Simulation summary

* IrRu7Si8 (Fmmm, No. 69), neutral Ir-on-Si antisite defect (next to 8 Ru), 32-atom cell: optB88-vdW (remark: doubtful) average DOS within approximately ±0.4 eV of the Fermi level 0.396 states/eV per atom
* HfNbVMoO6 (R3): GGA-PBEsol (remark: doubtful) average DOS within approximately ±0.4 eV of the Fermi level 0.428 states/eV per atom, spin polarization near the Fermi level 58.44 %, largest atomic spin magnetic moment 1.943 Bohr magnetons
* AgCo (P-3m1, No. 164), Ni-on-Co substitution (3-fold site), 25% Ni: DFT-LDA average DOS within approximately ±0.4 eV of the Fermi level 1.093 states/eV per atom, spin polarization near the Fermi level -69.30 %, net spin magnetization integrated over the cell 5.637 Bohr magnetons, largest atomic spin magnetic moment 1.685 Bohr magnetons
* BiGaIn6 (P4/mmm, No. 123): GGA-PBEsol average DOS within approximately ±0.4 eV of the Fermi level 0.451 states/eV per atom
* Nb3Hf2C5 (C2/m, No. 12): mBEEF average DOS within approximately ±0.4 eV of the Fermi level 0.281 states/eV per atom
* FeSi-type AlPt, In-on-Pt substitution, 1 in 16: TASK average DOS within approximately ±0.4 eV of the Fermi level 0.177 states/eV per atom
* Au2TaNb2 (Fmmm, No. 69): r2SCAN meta-GGA average DOS within approximately ±0.4 eV of the Fermi level 0.620 states/eV per atom
* Al3Ti (I4/mmm, No. 139): MS-B86bl average DOS within approximately ±0.4 eV of the Fermi level 0.371 states/eV per atom
* Cu3Zn (I4/mmm), Ag substituting for Cu (site 2 of 2), 1 in 24: GGA-PBEsol average DOS within approximately ±0.4 eV of the Fermi level 0.277 states/eV per atom
* CrSb3SeS7 (R3m): vdW-DF-C09 average DOS within approximately ±0.4 eV of the Fermi level 0.304 states/eV per atom, spin polarization near the Fermi level -7.46 %, largest atomic spin magnetic moment 2.208 Bohr magnetons
* NiTa3 (Pm-3n, No. 223), neutral Ni-site vacancy, 32-atom cell: DFT-LDA average DOS within approximately ±0.4 eV of the Fermi level 1.017 states/eV per atom
* Zn6Fe (Fm-3m, No. 225): WC average DOS within approximately ±0.4 eV of the Fermi level 0.340 states/eV per atom, spin polarization near the Fermi level 12.71 %, largest atomic spin magnetic moment 1.258 Bohr magnetons